DFT results

r²SCAN predicts that ZnCd4O5 [R3m] has an energy above hull of 110 meV/atom, a cohesive energy of 3.22 eV/atom and a density of 6.44 g/cm³. r²SCAN + SOC predicts that IrSnS [P21/c] (remark: The undoped crystal's own electrons and holes change the coefficient by 10 μV/K or more up to 10¹⁹ per cm³ at 600 K and up to 10¹⁹ at 900 K, and the second set's often at heavier doping and lower temperature too. Those values hang on the gap, and on giving electrons and holes the same relaxation time. r2SCAN usually makes a gap too narrow. HSE06 gives these bands a gap of 0.70 eV) has a undoped conductivity over relaxation time (third, 300 K) of 0.0020 ×10¹⁸ per Ω m s, a undoped conductivity over relaxation time (third, 600 K) of 0.12 ×10¹⁸ per Ω m s and a undoped conductivity over relaxation time (third, 900 K) of 0.60 ×10¹⁸ per Ω m s. r²SCAN predicts that ZrPdBa2O6 [Fm-3m] (for T = 600 K) has a median free path (heat carriers) of 20 nm, a median speed (heat carriers) of 3.2 km/s and a median lifetime (heat carriers) of 4.9 ps. r²SCAN+rVV10 predicts that La2Te4SeS [Amm2] (for T = 600 K) has a frequency below which heat is carried in 100 nm grains (50%) of 69 cm-1 and a frequency below which heat is carried in 100 nm grains (90%) of 120 cm-1. r²SCAN predicts that Al4As2O9 [Pbam] (for T = 300 K) has a lattice thermal conductivity of 17 W/(m K), an isotopically pure lattice thermal conductivity of 17 W/(m K), a lattice thermal conductivity in 100 nm grains of 8.6 W/(m K), a lattice thermal diffusivity of 6.9 mm²/s, an isochoric heat capacity of 2.49 MJ/(m³ K) and a heat capacity weighted anharmonic linewidth percent of frequency of 0.80. r²SCAN gives BiGa2AlB4O12 [C2] a rms displacement along one axis at 298 K (Bi) of 0.074 Å, a rms displacement along one axis at 298 K (Ga) of 0.061 Å, a rms displacement along one axis at 298 K (Al) of 0.063 Å, a rms displacement along one axis at 298 K (B) of 0.066 Å and a rms displacement along one axis at 298 K (O) of 0.077 Å. HSE06 + SOC gives mobile holes (h⁺) in ZrOTe [P4/nmm] a Seebeck coefficient at 900 K (doping 1e+18 per cm³) of 588 μV/K, a Seebeck coefficient at 900 K (doping 1e+19 per cm³) of 457 μV/K, a Seebeck coefficient at 900 K (doping 1e+20 per cm³) of 276 μV/K and a Seebeck coefficient at 900 K (doping 1e+21 per cm³) of 130 μV/K. r²SCAN+rVV10 predicts that RhBr3 [C2/m] (remark: without LO-TO splitting) has a top optical phonon of 258 cm⁻¹. r²SCAN predicts that marcasite-type OsP2 [Pnnm] (at 300 K) has a frequency below which heat is carried (50%) of 86 cm-1 and a frequency below which heat is carried (90%) of 180 cm-1. r²SCAN gives A15 SnTa3 (for T = 600 K) a median free path (heat carriers) of 5.8 nm, a median speed (heat carriers) of 2.0 km/s and a median lifetime (heat carriers) of 2.7 ps. r²SCAN gives BeZnSn2As4 [I-42m] (at 300 K) a lattice thermal conductivity of 20 W/(m K), an isotopically pure lattice thermal conductivity of 21 W/(m K), a lattice thermal conductivity in 100 nm grains of 7.6 W/(m K), a lattice thermal diffusivity of 13 mm²/s, an isochoric heat capacity of 1.59 MJ/(m³ K) and a heat capacity weighted anharmonic linewidth percent of frequency of 0.51. r²SCAN gives V2Ta2C3 [C2/m] a highest mode slope of 3.9 cm-1/GPa, a highest mode Gruneisen parameter of 1.33, a least Gruneisen parameter of modes from 50 cm-1 of 0.55 and a bulk modulus of 249 GPa. r²SCAN+rVV10 and r²SCAN gives HgCd2Te2Se [Cmc21] an elastic constant (C11) of 63.8 GPa, an elastic constant (C12) of 38.7 GPa, an elastic constant (C13) of 32.1 GPa, an elastic constant (C22) of 63.6 GPa, an elastic constant (C23) of 32.7 GPa and an elastic constant (C33) of 76.1 GPa. r²SCAN+rVV10 predicts that 2H-PbI2 [P-3m1] (for T = 300 K) has a median free path (heat carriers) of 13 nm, a median speed (heat carriers) of 1.1 km/s and a median lifetime (heat carriers) of 11 ps. r²SCAN+rVV10 gives Bi4RuI2 [I4/m] (for T = 600 K) a frequency below which heat is carried (50%) of 18 cm-1 and a frequency below which heat is carried (90%) of 118 cm-1. r²SCAN + SOC predicts that CdP2 [I4122] (remark: The undoped crystal's own electrons and holes change the coefficient by 10 μV/K or more up to 10¹⁸ per cm³ at 900 K, and the second set's often at heavier doping and lower temperature too. Those values hang on the gap, and on giving electrons and holes the same relaxation time. r2SCAN usually makes a gap too narrow. HSE06 gives these bands a gap of 1.36 eV) has a undoped carriers of each sign (600 K) of 3e+15 per cm³ and a undoped carriers of each sign (900 K) of 1.4e+17 per cm³.